* YGa3Al2 (C2/c): DFT (r2SCAN) 4d-projected electron count per Y site in the occupied bands 2.1, occupied Y 4d band center relative to the Fermi level -2.38 eV, 4s-projected electron count per Ga site in the occupied bands 1.0, occupied Ga 4s band center relative to the Fermi level -6.63 eV, 4p-projected electron count per Ga site in the occupied bands 2.1, occupied Ga 4p band center relative to the Fermi level -3.55 eV
* Ti4AsN2 (Cmcm): DFT (r2SCAN) 3d-projected electron count per Ti site in the occupied bands 2.8, occupied Ti 3d band center relative to the Fermi level -2.68 eV, 4s-projected electron count per As site in the occupied bands 1.5, occupied As 4s band center relative to the Fermi level -12.55 eV, 4p-projected electron count per As site in the occupied bands 3.8, occupied As 4p band center relative to the Fermi level -4.57 eV
* BaAg6F12 (R-3m): DFT (r2SCAN) 4d-projected electron count per Ag site in the occupied bands 9.5, occupied Ag 4d band center relative to the valence band maximum -2.45 eV, 5p-projected electron count per Ba site in the occupied bands 6.0, occupied Ba 5p band center relative to the valence band maximum -10.91 eV, 2p-projected electron count per F site in the occupied bands 5.7, occupied F 2p band center relative to the valence band maximum -3.80 eV
* MgPt2In3 (Pmc21): DFT (r2SCAN) 5d-projected electron count per Pt site in the occupied bands 9.1, occupied Pt 5d band center relative to the Fermi level -3.47 eV, 5s-projected electron count per In site in the occupied bands 1.2, occupied In 5s band center relative to the Fermi level -5.92 eV, 5p-projected electron count per In site in the occupied bands 2.2, occupied In 5p band center relative to the Fermi level -3.74 eV
* FrAgThTe3 (Cmcm): r2SCAN+rVV10 4d-projected electron count per Ag site in the occupied bands 9.9, occupied Ag 4d band center relative to the valence band maximum -3.90 eV, 6d-projected electron count per Th site in the occupied bands 2.4, 5f-projected electron count per Th site in the occupied bands 0.6, occupied Th 5f band center relative to the valence band maximum -0.98 eV, 5s-projected electron count per Te site in the occupied bands 1.7
* Pt4CuZn8 (Pmm2): DFT (r2SCAN) 5d-projected electron count per Pt site in the occupied bands 9.3, occupied Pt 5d band center relative to the Fermi level -3.61 eV, 3d-projected electron count per Cu site in the occupied bands 9.8, occupied Cu 3d band center relative to the Fermi level -3.20 eV, 3d-projected electron count per Zn site in the occupied bands 10, occupied Zn 3d band center relative to the Fermi level -7.69 eV
* La2Au5Ge3 (Ibam): DFT (r2SCAN) 4s-projected electron count per Ge site in the occupied bands 1.5, occupied Ge 4s band center relative to the Fermi level -8.84 eV, 4p-projected electron count per Ge site in the occupied bands 3.1, occupied Ge 4p band center relative to the Fermi level -3.41 eV
* KMn4(PO4)3 (Pnma): r2SCAN+U 3p-projected electron count per K site in the occupied bands 6.0, occupied K 3p band center relative to the valence band maximum -12.37 eV, 3d-projected electron count per Mn site in the occupied bands 5.2, occupied Mn 3d band center relative to the valence band maximum -2.60 eV, 3p-projected electron count per P site in the occupied bands 1.0, occupied P 3p band center relative to the valence band maximum -6.48 eV